Calculated properties

[HSE06@PBE] CaBaF2Cl2 [R-3m, no. 166], same cell size and shape as BaSrF2Cl2: computed band gap = 5.64 eV
[GGA-PBE] Li4AgF5 [R-3m], +2% biaxial strain in the (0001) plane: strain normal to the (0001) plane = -0.973 %